Computed values

Compound; Symmetry; Theory; Remark; Result
AlTi2LaO6; Pmn2_1; r2SCAN; -; largest spin moment on one atom 0.815 μB
NaO3F; P2_13; SevenNet-l3i5 (machine-learned potential); without LO-TO splitting; highest zone-center phonon 1044 cm-1